{"compound": "TiO2-II(111) slab", "space_group": "Pbcn, orthorhombic", "lab value": "TiO2 (rutile, P42/mnm): mean surface energy = 2.2 J/m² (calorimetry)", "method": "r2SCAN meta-GGA", "surface energy per unit area [J m⁻²]": 1.1}
{"compound": "Zn11Sn3Ge4Sb2Te10", "space_group": "P3m1", "system": "(10-11) surface", "method": "r2SCAN+rVV10", "surface energy per unit area [J m⁻²]": 0.8}